Computed values

Compound; System; Functional; Remark; Result
Ga2O3 (amorphous); Ga atom (bonded to 5 O at 1.85 to 2.09 Å), defect-free, melt-quenched sample 4; LAK on r²SCAN geometries; "such values missed their lab check; a learned potential made the glass; the sign means little, as η is near 1"; quadrupole interaction constant C_Q of the ⁷¹Ga nucleus -9.1 MHz
amorphous In-Ga-Zn oxide (In:Ga:Zn = 1:3:2); "Ga atom (bonded to 4 O; 2.55 Å from the defect) at an O vacancy holding two H (charge 0; as two H on metals; the missing O was bonded to 2 Ga and 1 Zn; nearest metals Ga at 1.9 Å, Ga at 2.0 Å, Zn at 2.2 Å, Ga at 3.1 Å and Ga at 3.2 Å)"; r2SCAN; "such values missed their lab check; a learned potential made the glass; the sign means little, as η is near 1"; "quadrupole interaction constant C_Q of the ⁷¹Ga nucleus -8.7 MHz; EFG asymmetry parameter η 1"